Within harmonic transition-state theory on RPBE//rev-vdW-DF2, the reaction CpH* → (Cp)* + H* on Al/Cu-terminated η2-CuAl(001) (axes b < c < a) is found to have a log10 of the rate constant of the forward reaction in s⁻¹ at 200 °C of 6.2, a log10 of the rate constant of the forward reaction in s⁻¹ at 300 °C of 7.5, a log10 of the rate constant of the forward reaction in s⁻¹ at 400 °C of 8.4, a log10 of the reverse rate coefficient in s⁻¹ per surface site at 300 °C, for unit coverages of the reacting species of 6.5 and a log10 of the reactive uptake coefficient per gas-surface collision at T = 300 °C of -5.4.

the decomposition of N2O* to NO* + N* over Ir(111) in the presence of coadsorbed cyclopentadienyl (Cp) at 1.9 nm⁻² (surface cell area 1.61 nm²) was studied in RPBE//rev-vdW-DF2 (remark: the layer has a lower arrangement that the search missed; the barrier may be too high, as the path starts above the reactants' lowest state; counts from the reactant's rearranged layer; the top may be too high, as its layer is in a higher form than the reactant's), where its ETS − E(separately adsorbed products) equals 1.34 eV and its transition-state energy relative to the gas-phase reactant equals 0.53 eV.

orthorhombic antipolar Hf0.5Zr0.5O2 (space group No. 61, Pbca) containing barium on 6.25% of its cation sites and charge-balancing oxygen vacancies on 3.12% of its O sites (coherent with the (111) plane of the polar phase at +2% biaxial strain, in its own most stable orientation, one SQS supercell (Hf15Zr15Ba2O62)) was studied in r²SCAN (remark: not checked against measurements), where its pseudocubic short-axis length equals 5.072 Å, its intermediate-length cell edge in the pseudocubic setting equals 5.188 Å and its longest pseudocubic lattice constant equals 5.347 Å.

A Na interstitial (Na_i) in gallium arsenide (defect charge of +1) was studied in r2SCAN + T-matrix (remark: not checked against measurements; the defect's scattering is probably a little low; a charged defect's resonance can depend on the cell's size), where its lowest resonance frequency in phonon scattering from the phase shifts, including broad resonances equals 3.6 THz.

Na on a lattice site (Na_C) in cubic diamond (carbon) (charge 0, spin 3/2, about Td symmetry, nucleus: C with 4 C at 1.52 to 1.54 Å, 3.67 Å from the atom with the most spin, mean of 12 alike) was studied in PBEsol on HSE06 geometries, where its carbon-13 contact hyperfine coupling equals 2.48 MHz, its dipolar ¹³C hyperfine coupling constant T (A∥ = a_iso + 2T) equals 0.52 MHz and its ∫(ρ↑ − ρ↓) dV over the atom's Voronoi cell equals 0.010 electrons.

Within HSE06 on r2SCAN+rVV10 geometries, polar orthorhombic (Pca21) Hf0.5Zr0.5O2 with Mg on 3.12% of the cation sites and compensating vacancies on 1.56% of the O sites (film orientation (001), +1% biaxial strain, single quasi-random Zr16Hf15MgO63 supercell, lowest unconstrained path located for switching 32 formula units) (remark: the saddle is unconfirmed) is found to have a calculated Eg (at the transition state) of 5.30 eV.

An O atom (neighbours Ga at 1.83 Å (which has 4 O), Zn at 1.98 Å (4 O), Zn at 2.04 Å (5 O), In at 2.63 Å (6 O)) in a-InGaZnO4 obtained at a quenching rate of 3 K ps⁻¹ (pristine, quenched model 8, 1 eV broadening, energies calibrated against the measured ZnO peak) was studied in LAK with a full core hole on r2SCAN geometries (remark: not checked against measurements; a learned potential made the glass), where its σ_peak (O K-edge absorption, 1st of 3 peaks) equals 1.09 Mb, its oxygen K-edge photoabsorption cross section at peak 2 of 3 equals 0.97 Mb and its O K-edge absorption cross section at the 3rd of 3 peaks equals 0.37 Mb.

Within rev-vdW-DF2, the NiSi(010) surface step SiH2C(CH3)(NCH3)2(ad) → SiHC(CH3)(NCH3)2(ad) + H(ad) (Ni/Si-terminated, cell edges b < a < c) is found to have a length of the breaking Si-H bond in the transition state of 2.36 Å, a magnitude of the TS imaginary frequency with the slab atoms held fixed of 569 cm-1, a q_Bader(ads) at the TS of -1.21 e and an E_ZPE(TS) − E_ZPE(IS) of -0.08 eV.

Within PBEsol, randomly placed Rh atoms on W sites in W in Im-3m (3.0 per 100 lattice sites) is found to have a minimum Rh–Rh nearest-neighbor distance of 2.87 Å, a minimum Rh–W nearest-neighbor distance of 2.66 Å and a minimum W–W nearest-neighbor distance of 2.66 Å.

A H–vacancy defect pair (H_i–V_P) in gallium phosphide (charge -1, Cs symmetry, local vibrational mode: the 2nd highest of 3, a bend or wag of H across its bond to Ga) was studied in r²SCAN, where its harmonic frequency shift on replacing the defect's hydrogen with deuterium equals -153.3 cm-1 and its harmonic isotopic frequency ratio ω_H/ωD (D substituted for the H atom of the defect) equals 1.339.

Within r2SCAN+rVV10, the reaction SiH2I2(g) → SiH2I* + I* (dissociative adsorption; SiH2I goes to the Ge rest atom and I to the Ge adatom) at an adatom and the nearest rest atom (bare Ge and bare Ge) on adatom-reconstructed clean Ge(111)-2×2 (1.66 nm² surface cell) (remark: not checked against measurements) is found to have a reactant adsorption energy (negative if bound) of -0.55 eV and a product energy referenced to the separated reactants of -1.61 eV.

gaseous Y(SH)2 (name: bis(sulfanyl)yttrium) was studied in binary-encounter-Bethe (BEB) theory on G0W0 levels//ωB97X-D3(BJ) (remark: not checked against measurements), where its total EI cross section (8 eV) equals 0.454 Å², its total EI cross section (10 eV) equals 1.11 Å², its total EI cross section (12 eV) equals 2.86 Å², its total EI cross section (15 eV) equals 5.45 Å², its total EI cross section (20 eV) equals 8.87 Å² and its total EI cross section (30 eV) equals 12.6 Å².

Sr substituting for Ga (Sr_Ga) in beta-gallium(III) oxide in C2/m (charge 0, spin 1/2, on the Ga site with 6 O at a mean 2.00 Å, about C1 symmetry, nucleus: Ga with 6 O at 1.93 to 2.09 Å, 2.09 Å from the atom with the most spin) was studied in HSE06 (remark: a lower, rearranged state exists; the isotropic part lacks core polarization), where its ⁶⁹Ga principal hyperfine coupling constant (smallest in magnitude) equals -31.3 MHz, its middle principal value of A(⁶⁹Ga) by magnitude equals -32.6 MHz and its largest-magnitude principal value of the ⁶⁹Ga hyperfine tensor equals -33.0 MHz.

Within r²SCAN, a Zn atom (neighbours O at 1.96, 2.01, 2.16 and 2.20 Å; H at 1.73 Å; nearest metal Ga at 3.09 Å; 1.73 Å from the defect) at an O vacancy with one H 2.3 Å away (charge 0; as H on metal; the missing O was bonded to 1 Ga and 2 Zn; the metals nearest to the vacant site are Ga at 1.7 Å, Zn at 1.8 Å, Zn at 2.2 Å, Zn at 2.6 Å and Ga at 3.2 Å) in a-InGaZnO (In:Ga:Zn = 1:3:6) (remark: not checked against measurements; a learned potential made the glass; the isotropic part lacks core polarization; this form is never the stable one in HSE06) is found to have an isotropic ⁶⁷Zn hyperfine coupling constant of 38.7 MHz, a smallest-magnitude principal value of the ⁶⁷Zn hyperfine tensor of 33.4 MHz, a ⁶⁷Zn hyperfine coupling Ayy (intermediate-magnitude principal value) of 35.2 MHz and a zinc-67 principal hyperfine parameter A of largest magnitude of 47.5 MHz.

Within HISS, V_O in a-Ga-Zn-O (Ga:Zn = 1:5) (EF at the CBM, referenced to ½O2) (remark: a learned potential made the glass; not checked against measurements) is found to have a standard deviation over samples of the formation energy at the most stable site, charge +2 of 0.41 eV.

F diffusion along the Σ5 (001) twist grain boundary in bcc Mo was studied in PBEsol (remark: the same calculation in r2SCAN missed its lab check), where its relative energy of substitutional F, referenced to the most stable F state there equals 0.49 eV and its energy of F in the interstitial position above its ground-state configuration there equals 0.00 eV.

An O atom (bonded to 2 In and 2 Zn; 1.94 Å from the defect) at interstitial H (charge +1; as a hydroxyl; nearest metals Zn at 2.5 Å, Zn at 2.5 Å, Zn at 2.5 Å, In at 2.7 Å and In at 2.8 Å) in amorphous In-Zn mixed oxide with a molar In-to-Zn ratio of 1:1 was studied in r²SCAN (remark: such values missed their lab check; a learned potential made the glass; includes a lasting rearrangement of the glass), where its ¹⁷O quadrupolar coupling constant C_Q equals 1.40 MHz and its EFG tensor asymmetry equals 0.42.

Within HSE06 (relaxed in HSE06), interstitial O in amorphous In-Ga-Zn oxide (In:Ga:Zn = 1:4:1) (at a site where it rests at charge 0 as a peroxide ion, with O bonded to Ga at 1.94 Å, In at 2.22 Å, and O bonded to Ga at 1.93 Å, Ga at 2.27 Å) (remark: a learned potential made the glass; not checked against measurements, and a related check on crystals missed; one site in one model; a lower form of another sort isn't counted) is found to have a transition level ε(0/1−) measured down from the CBM of 1.41 eV, a transition level ε(1−/2−) measured down from the CBM of 1.98 eV, a transition level ε(0/1−) measured from the VBM of 1.71 eV and a transition level ε(1−/2−) measured from the VBM of 1.14 eV.

Within r2SCAN+rVV10, the band of the twist of CH2 bonded to C and Ru (mixed with the rock of CH2 bonded to C and Ru; the lower in wavenumber of 2 such; one mode per cell) at the reacting site after the step Ru(dmbd)(CO)3 → Ru(dmbd)(CO)2* + CO (dmbd = 2,3-dimethylbutadiene) on β-Si3N4(0001) surface terminated with 6.0 NH2 and 6.0 NH per nm² (cell area 1.5 nm²) (remark: the product may have lower forms) is found to have a relative contribution of the named vibration to the band of 47 %.

gaseous Hf(OMe)4(NMe3) (name: tetramethoxo(trimethylamine)hafnium) was studied in binary-encounter-Bethe (BEB) theory on Hartree-Fock orbitals with an ωB97M-V threshold (remark: not checked against measurements), where its total EI cross section (70 eV) equals 31.9 Å², its total EI cross section (100 eV) equals 31.8 Å², its total EI cross section (200 eV) equals 26.0 Å², its total EI cross section (500 eV) equals 15.7 Å² and its total EI cross section (1000 eV) equals 9.58 Å².

Within r2SCAN+rVV10, the etch step (*Si)2(*SiH)SiH + H(g) → (*Si)2SiH2 + *SiH• (H• breaking the Si-Si dimer bond; biaxially strained by +2%) on Si(100)-(2×1), with one H on each dimer atom (1.23 nm² cell) (remark: its k-points omit Γ, so the gap may be too wide) is found to have a slab HOMO energy vs. vacuum before the reaction step of -5.44 eV and a slab LUMO energy vs. vacuum before the reaction step of -3.79 eV.

Within rev-vdW-DF2, the bond-breaking step (CH3)2NNH2* → CH3N(CH2)NH2* + hydrogen adatom on rhodium (111) with a preadsorbed CO density of 9.9 nm⁻² (surface cell area 1.01 nm²) (remark: this method missed its lab check on clean surfaces' barriers; the layer rearranges into a higher form than its reference, and a lower one may exist; any barrier to entering the layer is left out) is found to have a transition-state energy relative to the gas-phase reactant of -1.01 eV.

H substituting for Se (H_Se) in zinc selenide (1E20 defects/cm3 of charge +1, H relaxes away from the ideal site, phonon scattering by carriers not included) was studied in r2SCAN + T-matrix and Boltzmann transport (remark: this method missed its lab check on dopants that give free carriers; the defect's scattering is probably a little low), where its lattice thermal conductivity at room temperature with defect scattering from force-constant changes only equals 9.54 W/(m K).

interstitial oxygen near the interface between amorphous HfO2 and the underlying amorphous InGaZn4O7 (within amorphous HfO2, 0.1 Å off interface 2, attached to 1 O in charge state q = +2, to 2 Hf and 1 In in charge state q = -2) was studied in HSE06 (remark: one site in one model; this method missed its lab check), where its isotropic HFCC (17O) of the atom with the largest spin population, charge state +1 equals -48.1 MHz.

A C atom (in C7H13N2Ti; bonded to 3 H and N; one of 2 alike) of the adsorbed product of the step N-Ti(C5H5)(NMe2)2* + NH3 → N-Ti(C5H5)(NH2)(NMe2)* + HNMe2 (earlier: TiCp(NMe2)3 binds at N-H and loses NMe2 as HNMe2) on TiN(111), with a full layer of NH in the places of the next N (coverage 1.08 per nm²) was studied in r2SCAN ΔSCF on r2SCAN+rVV10 geometries (remark: its lab check passed, but had no case like this; an idealized termination; the product may have lower forms; the hole is probably overscreened in this small cell), where its EB(C 1s) (EF = 0, calibrated to one experimental line) equals 286.49 eV.

an Al vacancy near the interface of SiO2 on the polar faces of Al0.25Ga0.75N (3.9 Å into the Al0.25Ga0.75N from interface 2, the N face, (000-1), of Al0.25Ga0.75N against SiO2, at a site bonded to 4 N, Fermi level at the VBM of Al0.25Ga0.75N, against fcc Al) was studied in HISS (remark: one site in one model; the defect moves or rebonds away from this site; not converged with the cell's size; a hybrid's energy for a metal is a doubtful reference; not checked against measurements), where its E^f (q = +4) equals 5.60 eV, its E^f (q = +3) equals 6.02 eV and its E^f (q = +2) equals 7.54 eV.

Within RPBE//rev-vdW-DF2, an adlayer of CH2CHCH2 on Al-terminated Ni2Al3(10-11) (1.21 nm² cell) (remark: not checked against measurements) is found to have an average formation energy per adsorbed species at 0.8 per square nanometre, relative to CH4 and H2 in the gas phase of 2.49 eV, an average formation energy per adsorbed species at 1.7 per square nanometre, relative to CH4 and H2 in the gas phase of 2.58 eV, an average formation energy per adsorbed species at 2.5 per square nanometre, relative to CH4 and H2 in the gas phase of 2.68 eV, an average formation energy per adsorbed species at 3.3 per square nanometre, relative to CH4 and H2 in the gas phase of 3.01 eV, an average formation energy per adsorbed species at 4.1 per square nanometre, relative to CH4 and H2 in the gas phase of 3.33 eV and an average formation energy per adsorbed species at 5.0 per square nanometre, relative to CH4 and H2 in the gas phase of 3.47 eV.

An ordered monolayer of the thiol C11H22S (R-SH → RS* + H*, R = undec-10-enyl, H* on a surface anion) on bare AlN(10-10) (3.24 molecules per nm², 1 per cell) was studied in r2SCAN+rVV10 on rev-vdW-DF2 geometries (remark: this kind of calculation missed its lab check; such changes were mostly too negative), where its Φ_coated − Φ_uncoated (step in E_vac at zero band bending) equals -0.60 eV.

F on O's site next to F on O's site in α-quartz GeO2 in P3121 (charge -1, spin 1/2, about C1 symmetry, nucleus: O with 2 Ge at 1.72 to 1.82 Å, 4.06 Å from the atom with the most spin) was studied in HSE06 (remark: this charge is never the stable one), where its local p-channel spin population (PAW-sphere projection) equals 0.057 electrons.

Within LAK on r2SCAN geometries, BP (F-43m) at 6.25% C occupancy of the B site (2.7×10²¹ C atoms per cm³) (periodically doped with neutral impurities, r2SCAN cell parameters from before doping, excluding SOC) (remark: not checked against measurements) is found to have a rigid-band Fermi level above the CBM of the pristine host at the same electron density of 0.460 eV and a g(EF) of the undoped host in the rigid-band model at equal electron concentration of 9.4e+21 per eV per cm³.

Within r2SCAN with HSE06 band edges + a polaron self-interaction correction, Ba substituting for Hf (Ba_Hf) in ordered Hf0.5Zr0.5O2 in Cmmm (remark: such peaks were too low in GaN) is found to have a peak emission energy Eem for electron capture at charge -1 (if radiative) of 2.91 eV.

Within HSE06, Ga substituting for Mg (Ga_Mg) in ordered Mg0.5Zn0.5O in Pmc2_1 (atomically ordered alloy) (remark: this method missed its lab check) is found to have a maximum stable charge state of 1 e and a lowest thermodynamically stable charge state of 0.00 e.